HSE06 gives a complex of a substitutional Si impurity at the Ga site and the Ga vacancy in Ga1 In1 O4 Zn1 [P2/m] (Ga and Zn ordered in rows, charge -1, spin 1/2, about C1 symmetry, nucleus: In with 6 O at 2.09 to 2.29 Å, 4.83 Å from the atom with the most spin) (remark: this charge is never the stable one; the isotropic part lacks core polarization) an isotropic ¹¹⁵In hyperfine coupling a of -12.4 MHz and an axial ¹¹⁵In hyperfine coupling b (A∥ = a + 2b) of 0.41 MHz.
r²SCAN on HSE06 geometries predicts that a complex of a substitutional F impurity at the O site and the In vacancy in bixbyite In<sub>2</sub>O<sub>3</sub> (charge -1, spin 1/2, on the In site with 6 O at a mean 2.19 Å, about C1 symmetry, nucleus: In with 6 O at 2.11 to 2.27 Å, 2.27 Å from the atom with the most spin) (remark: this charge is never the stable one; the isotropic part lacks core polarization) has an isotropic ¹¹⁵In hyperfine coupling a of -67.7 MHz and an axial ¹¹⁵In hyperfine coupling b (A∥ = a + 2b) of -2.65 MHz.